DFT results

We ran r²SCAN on Y2Fe3Ru [R-3m] and found that its shear modulus is 43 GPa and its Young's modulus E is 113 GPa.
When W2O5I2 [C2/c] is calculated with r2SCANh, the V/N is 20.4 Å³ per atom.